Calculated properties

LuBeC (P42/mmc) / r2SCAN / K_0: 133 GPa
V2Ru4GaAs (P4/mmm) / r2SCAN / K_0: 249 GPa
hexagonal AuLuSi (P-6m2) / r2SCAN / K_0: 117 GPa
tetragonal SnCdTl2Te4 (I-42m) / r2SCAN+rVV10 / K_0: 27 GPa
trigonal MgB2C2 (P-3m1) / PBE / K_0: 220 GPa
monoclinic Tl8K2Se5 (C2) / r2SCAN+rVV10 / K_0: 18 GPa
trigonal Pb2Li7 (P-3m1) / r2SCAN / K_0: 26 GPa
hexagonal SnIrGd (P-62m) / PBE / K_0: 115 GPa